Simulation summary

When a PSe(304) slab (space group P2_1/c) is calculated with r2SCAN+rVV10, the surface energy σ is 0.15 J m-2. When a Ba6Zn2Ga(010) slab (space group Fmmm) is calculated with r2SCAN+rVV10, the surface energy σ is 0.31 J m-2. We ran r²SCAN on a Ca3MgS4(001) slab (space group P4/mmm) and found that its surface energy σ is 0.48 J m-2. We ran r²SCAN on a TaReB(211) slab (space group Pmma) and found that its surface energy σ is 3.60 J m-2.